DFT results

SrYAlS₄ (P2₁/m, #11)
functional: r2SCAN
hydrostatic pressure coefficient of the energy gap: -64.3 meV/GPa
calculated band-gap deformation potential dE_g/d ln V: 2.69 eV
calculated rate of change of the minimum vertical gap with the natural logarithm of volume: 1.11 eV
hydrostatic bulk modulus: 41.8 GPa

GdAl₃(BO₃)₄ (C2, #5)
functional: r2SCAN shifted to the HSE06 gap
refractive index n for 589 nm light polarised at 43° to the c axis: 1.65
index of refraction along b at a wavelength of 589 nm: 1.71
n (λ = 589 nm, E at 43° to a): 1.72

C₁₇H₁₇N₃O (P2₁, #4)
functional: r2SCAN+rVV10 shifted to the HSE06 gap
refractive index n for 589 nm light polarised at 41° to the c axis: 1.73
index of refraction along b at a wavelength of 589 nm: 1.75
n (λ = 589 nm, E at 34° to a): 2.00

Sr₄InO₅ (I4, #79)
functional: r2SCAN
shortest In–O bond length: 2.14 Å
shortest Sr–O bond length: 2.53 Å

Rh₅Zn₂GaB₂ (P4/mbm, #127)
functional: r2SCAN
CIELAB lightness: 74
a*: 1
b* value: 0.00
CIELAB chroma: 1

Ba₆RhPdAu₂ (R3, #146)
functional: r2SCAN
N(EF): 0.70 per eV per atom

BaZnOTe (P63mc)
functional: HSE06
calculated direct gap Eg^dir: 2.81 eV
bandgap calculated with spin–orbit coupling (SOC): 2.53 eV
calculated smallest direct gap including spin–orbit coupling (SOC): 2.53 eV

SrRhTeO₆ (P312, #149)
functional: r2SCAN
hydrostatic pressure coefficient of the energy gap: -6.2 meV/GPa
calculated band-gap deformation potential dE_g/d ln V: 0.59 eV
calculated rate of change of the minimum vertical gap with the natural logarithm of volume: 0.57 eV
d ln μ/d ln V of the magnetic moment μ: 0.08
hydrostatic bulk modulus: 95.0 GPa

Tl₂TiF₆ (P3̄m1, #164)
functional: r2SCAN
principal EFG component Vzz at the F site: 4.42 ×10²¹ V/m²
F-site field-gradient asymmetry parameter: 0.34

BaRu₄Sn₆ (I4̄2m, #121)
functional: r2SCAN
N(EF): 0.53 per eV per atom

RbTl2NpF8 (I-4m2)
functional: r2SCAN+U
shortest Np–F bond length: 2.20 Å
shortest Rb–F bond length: 2.82 Å
shortest Tl–F bond length: 2.82 Å

Cs4HI2Br (P2/m)
functional: r2SCAN+rVV10
shortest Cs–H bond length: 3.38 Å
shortest Cs–Br bond length: 3.56 Å
shortest Cs–I bond length: 3.73 Å

La2Zn4Al3Sn (P-4m2)
functional: r2SCAN
R at λ = 450 nm: 59 %
R at λ = 550 nm: 58 %
R at λ = 633 nm: 61 %
R at λ = 650 nm: 60 %

Li2Rh2P (P4/mbm)
functional: r2SCAN
N(EF): 0.27 per eV per atom

FeRuPt6 (C2/m)
functional: r2SCAN
shortest Fe–Pt bond length: 2.72 Å
shortest Ru–Pt bond length: 2.74 Å

WMoTe₃Se (P6̄m2, #187)
functional: r2SCAN+rVV10
mean W Bader volume: 16.5 Å3
mean Mo Bader volume: 15.3 Å3
mean Te Bader volume: 29.4 Å3
mean Se Bader volume: 26.0 Å3

InCr₂Se₄ (Fd3̄m, #227)
functional: r2SCAN with spin–orbit coupling
μ₀M_spin: 0.49 T

TlCaErBr6 (P-31c)
functional: r2SCAN+rVV10
me* in the ab plane: 1.4 m0
electron effective mass along the c axis: 0.96 m0

CaLa₂Pd₄Al₃ (P4̄m2, #115)
functional: r2SCAN
hyperbolic bandwidth: 0.00 eV
mean imaginary part of the interband dielectric function from 800 to 2500 nm: 37

In₆SnBi (P4/mmm, #123)
functional: r2SCAN
⟨q_Bader⟩(In): 0.08 e
⟨q_Bader⟩(Sn): -0.18 e
⟨q_Bader⟩(Bi): -0.29 e

La₃Au₇Si₄ (C2/m, #12)
functional: r2SCAN
N(EF): 0.37 per eV per atom

Ti₄Ru₃Pt (Pmmm, #47)
functional: r2SCAN
calculated band gap Eg: 0.00 eV

Bi₂ZnO₅ (Pbca, #61)
functional: r2SCAN
principal EFG component Vzz at the Zn site: -4.98 ×10²¹ V/m²
Zn-site field-gradient asymmetry parameter: 0.57
absolute value of eQV_zz/h at the zinc nucleus: 14.7 MHz
highest Zn NQR frequency: 4.17 MHz

LiMg₂Ag (Fm3̄m, #225)
functional: r2SCAN
N(EF): 0.32 per eV per atom